At the r2SCAN meta-GGA level, Al<sub>3</sub>Cu<sub>3</sub>Ru<sub>4</sub>(100) [C2/m] (7.3 Å thick film) (remark: doubtful: the cells may differ in a second way, such as a distortion that only some of them made, so their differences needn't come from the stated change) shows a work function of 4.07 eV.

According to DFT (PBEsol), a neutral C<sub>Si</sub> center (site 4 of 6) in Si<sub>2</sub>GeC [P1] (36-atom supercell, referenced to the pure elements) has a formation enthalpy of 2.96 eV.